Computed values

2H-tungsten diselenide, vacant W site, total spin moment of 2 μB in the 0 charge state and 3 μB in the -1 charge state, with a metastable structure in the 0 charge state; r2SCAN meta-GGA (remark: the spin is unsure; such energies were too low in their lab check); vertical optical emission energy, conduction band to defect, charge 0 before capture: 0.72 eV; vertical photoionisation energy for electron release from charge state -1: 0.86 eV; vertical emission energy for radiative hole capture at charge state -1: 0.22 eV; vertical optical transition energy for hole ionization at q = 0: 0.36 eV